Computed values

trigonal gallium antimonide (GaSb) (P3m1, No. 156) by r2SCAN -> lattice constant a 4.323 Å, lattice constant c 7.127 Å
trigonal YAlN2 (yttrium aluminum nitride) (P3m1, No. 156), (11-20) slab, film 6.9 angstroms in thickness by PBEsol -> ionization potential 3.62 eV
ilmenite-type zinc metastannate, neutral V_Zn, relative to the pure elements, supercell of 40 atoms by LDA (remark: doubtful: it includes the strain energy of another functional's geometry) -> formation energy 6.88 eV
orthorhombic I2SSb2Se (Pmn2_1, No. 31), neutral S_Sb (3-fold site), relative to the pure elements, supercell of 24 atoms by PBE+D3 (remark: doubtful: it includes the strain energy of another functional's geometry) -> formation energy 1.82 eV